DFT results

- LuNi2Al3 in P6/mmm, hexagonal, r2SCAN structure: LAK ballistic conductance per unit area across the (0001) plane 0.488 ×10¹⁵ S/m², ballistic conductance per unit area across the (10-10) plane 0.416 ×10¹⁵ S/m², ballistic conductance per unit area across the (11-20) plane 0.414 ×10¹⁵ S/m², ballistic conductance per unit area across the (10-11) plane 0.501 ×10¹⁵ S/m²